First-principles data

We ran r2SCAN on a Pt2Bi2O7 pyrochlore(331) slab (remark: may be polar) and found that its surface energy is 1.09 J m-2. We ran HSE06 on BeTe (F-43m) and found that its calculated smallest direct band-gap energy Eg,dir is 4.49 eV and its calculated electronic band gap Eg with SOC included is 2.40 eV. Experiment gives BeTe (F-43m) a smallest direct gap of 4.1 eV (zinc blende, 300 K, optical reflection) and a band gap of 2.8 eV. We ran r2SCAN on the (112) surface of Fe3Rh4Ge (P4/mmm) and found that its E_ads(H) from r2SCAN is -0.746 eV. When the point defect Li_{i} in SnSe5 (C2/m) is calculated with the study of a defect (r2SCAN+rVV10, against HSE06's band edges), the ΔEf of the defect at midgap under optimal growth conditions for its formation is -0.11 eV and the ΔEf of the interstitial (EF at mid-gap, μ of the pure element) is -2.29 eV. When LaSr2SbO6 (P21/c) is calculated with r2SCAN, the atomic volume is 15.1 Å³ per atom. When a TaCa2N3(010) slab (C2/c) is calculated with r2SCAN, the VBM depth below vacuum is 2.87 eV. When a ReNa2O3(10-10) slab (P63/mcm) is calculated with r2SCAN, the surface energy is 0.59 J m-2. When a Cr2Hf2C3(201) slab (C2/m) is calculated with r2SCAN, the work function φ is 3.98 eV. We ran r2SCAN+rVV10, against HSE06's band edges on Cu on Zn's site in Cd3ZnTe4 (I-42m) and found that its acceptor ionization energy is 0.51 eV and its deepest defect level measured from the nearest band edge is 0.51 eV. We ran r2SCAN on IrSn11Sr4O16 (P1) and found that its atomic volume is 18.4 Å³ per atom. We ran r2SCAN on HfS (Fm-3m) (non-spin-polarized) and found that its formation energy per atom is -1.24 eV/atom. When the neutral point defect V_{S} in ZrTeS (P3m1) (μ_S at the S-rich limit) is calculated with r2SCAN+rVV10, the formation energy is 4.21 eV. We ran HSE06 on HgCu2PbSeS3 (Cm) and found that its calculated energy band gap is 0.00 eV. We ran r2SCANh on Ga15SbN16 (Im-3m) and found that its atomic volume is 9.7 Å³ per atom. We ran r2SCAN on a ZnMgB2O5(10-1) slab (P-1) and found that its surface energy is 0.69 J m-2. When Ni3Si4 (R-3m) (compare: mixture) is calculated with PBEsol, the PBEsol band gap is 0.00 eV.